Calculated properties

compound, space group, method, calculated band gap in the semiconducting spin channel [eV]
Eu2VO4, "C2/m, no. 12", r²SCAN+U, 3.61